Simulation summary

crystal; case; functional; QTAIM charge of a single Al atom 0.4 Å away from the defect centre [e]; mean Bader charge on 3 O atoms at 1.6 Å from the defect centre [e]; mean Bader charge on 3 O atoms at 2.3 Å from the defect centre [e]; mean Bader charge on 3 O atoms at 3.5 Å from the defect centre [e]; mean Bader charge on 3 O atoms at 4.2 Å from the defect centre [e]; QTAIM charge of a single Al atom 4.8 Å away from the defect centre [e]
alpha-Al2O3; substitutional La impurity at the Al site complexed with the Cu interstitial (La_Al–Cu_i), charge +1; r2SCAN meta-GGA; 2.49; -1.64; -1.62; -1.58; -1.65; 2.51